Simulation summary

| Compound | Case | Functional | Density of states within about 0.4 eV of the Fermi level [states/eV per atom] |
|---|---|---|---|
| GeSSe | ultrathin sheet | PBE | 0.181 |